First-principles data

At the r²SCAN+rVV10 level, an inhibitor layer of (3-aminopropyl)triethoxysilane (bound by APTES → SiC9H22NO3* + ½ H2) on bare Ru(0001) (1.57 nm² cell, 0.6 molecules per nm²) shows a mean N-Ru bond length to the surface of 2.18 angstrom, a mean C-Ru bond length to the surface of 2.17 angstrom, a mean O-Ru bond length to the surface of 2.27 angstrom, a mean net Bader charge of the largest adsorbed fragment per molecule of -0.25 e and a change in the cell's dipole moment from the uninhibited surface (positive if its positive end points outward) of 1.48 e Å.